BaRhSn4 (space group Cmcm), (130) surface / DFT-r2SCAN / work function 4.02 eV
Zr2TlC (space group P63/mmc), (10-10) surface / DFT-r2SCAN / work function 3.68 eV
monoclinic KSn$_4$Te$_5$ (101) surface (space group C2/m, no. 12) / r2SCAN+rVV10 / work function 4.32 eV
orthorhombic TaRhP (112) surface (space group Pnma, no. 62) / DFT-r2SCAN / work function 4.69 eV
hexagonal Sc$_3$Zr$_2$In$_3$ (0001) surface (space group P6$_3$/mcm, no. 193) / DFT-r2SCAN / work function 3.53 eV
hexagonal Cu$_3$In (21-30) surface (space group P6$_3$/mmc, no. 194) / DFT-r2SCAN / work function 4.31 eV
orthorhombic Ti$_4$SiC$_2$ (010) surface (space group Cmcm, no. 63) / DFT-r2SCAN / work function 4.59 eV
tetragonal SmCuSb$_2$ (201) surface (space group P4/nmm, no. 129) / DFT-r2SCAN / work function 4.25 eV